* W4AlGeC2 (P-6m2): LDA DOS near EF (about ±0.2 eV) 0.559 states/eV per atom
* CuSiS2Se (C2/m): LDA DOS near EF (about ±0.2 eV) 0.583 states/eV per atom
* MgMnRhPt intermetallic (F-43m): rMS-RPBEl DOS near EF (about ±0.2 eV) 0.474 states/eV per atom, Fermi velocity averaged over the Fermi surface 4.598 10⁵ m/s, spin polarisation in the vicinity of the Fermi level 28.16 %, maximum local spin moment 3.912 μ_B
* TiPt2S3Se3 (P3m1): SCAN+rVV10 DOS near EF (about ±0.2 eV) 0.093 states/eV per atom
* CoGaAl2 intermetallic (Cmcm): r²SCAN DOS near EF (about ±0.2 eV) 0.364 states/eV per atom, G_Hill 61.19 GPa, Young's modulus E in the Hill approximation 157.2 GPa, Poisson's ratio from the Hill-averaged bulk and shear moduli 0.284, polycrystalline longitudinal elastic wave velocity vl 6.080 km/s, aggregate shear-wave velocity VS 3.338 km/s
* Cr3FeAl4 intermetallic (P4/mmm): r²SCAN (remark: not the ground state) DOS near EF (about ±0.2 eV) 0.462 states/eV per atom, spin polarisation in the vicinity of the Fermi level -59.05 %, maximum local spin moment 2.829 μ_B
* Sc5SnS4 (scandium tin sulfide) (I4/m), on the lattice of Sc5SnSe4: r²SCAN DOS near EF (about ±0.2 eV) 0.528 states/eV per atom
* KLaFeCl6 (potassium lanthanum iron chloride) (P312), on the lattice of KYFeCl6: WC DOS near EF (about ±0.2 eV) 0.917 states/eV per atom, spin polarisation in the vicinity of the Fermi level -100 %, maximum local spin moment 3.572 μ_B